Simulation summary

LaNi2Si2N (P4/mmm, no. 123); MACE-MPA-0 (machine-learned potential); C44 89.52 GPa; maximum zone-centre vibrational frequency of the computational cell 360.7 cm-1; ν (Hill average) 0.313
ScAgCu4 (F-43m, no. 216); PET-OMat-S (machine-learned potential); lowest zone-centre optic mode frequency (negative when imaginary) 97.06 cm-1
ZrTa2SiC4 (P3m1, no. 156); PBEsol; C33 249.9 GPa; C44 41.52 GPa; ν (Hill average) 0.363; vL (polycrystal) 5.702 km s⁻¹; transverse sound velocity vt of the polycrystalline aggregate 2.644 km s⁻¹; Debye characteristic temperature from elastic data 372.9 K
Ba2Mo2CO5 (P4/mmm, no. 123); HSE06; E_form -1.88 eV atom⁻¹
NbW3Se7Te (P3m1, no. 156), -3% uniaxial strain parallel to [1-100]; GFN1-xTB (tight binding); mean density of states in a window of roughly ±0.4 eV centred on EF 0.369 states/eV per atom
Au2CuBi (Fm-3m, no. 225); PET-MAD-S 1.6 (machine-learned potential) (remark: without LO-TO splitting); highest optical phonon frequency at Γ 74 cm-1
MgGe2O5 (P-1, no. 2); MACE-MPA-0 (machine-learned potential); mean atomic volume 10.5 Å^3/atom
PdSi (Pm-3m, no. 221); PBEsol; mean density of states in a window of roughly ±0.2 eV centred on EF 0.335 states/eV per atom; mean Fermi speed 9.304 10⁵ m/s; modulus of rigidity (Hill average) 29.75 GPa; Young's modulus E in the Hill approximation 84.41 GPa; energy per atom referenced to the Pnma structure 267.3 meV per atom; ν (Hill average) 0.419
GaAl2Sb3 (P3m1, no. 156); WC; theoretical direct band gap 0.355 eV
V2Co3Cu (Amm2, no. 38); SOGGA11; E_form -0.06 eV atom⁻¹
Sc3S2 (R-3m, no. 166), ε_biax = -1.5% in the (10-10) plane; PET-OMAD-S (machine-learned potential); energy difference ΔE with respect to the unstrained lattice 3.931 meV per atom; mean in-plane stress (negative in compression) -2.274 GPa
Hf3TiC2S2 (P-3m1, no. 164), ε_biax = +1.2% in the (0001) plane; PBEsol; theoretical VBM–CBM gap 0.00 eV
HfTaVN3 (P3m1, no. 156); MS2; mean density of states in a window of roughly ±0.2 eV centred on EF 0.565 states/eV per atom
Pb3Si13 (R3m), at 4 GPa; CHGNet 0.3.0 (machine-learned potential); mean atomic volume 22.0 Å^3/atom
C6H11F6N2P (P2_1/c, no. 14); r2SCAN+D3(BJ); theoretical VBM–CBM gap 5.21 eV
LaNi4Al (Cmmm, no. 65); SevenNet-l3i5 (machine-learned potential); mean atomic volume 14.9 Å^3/atom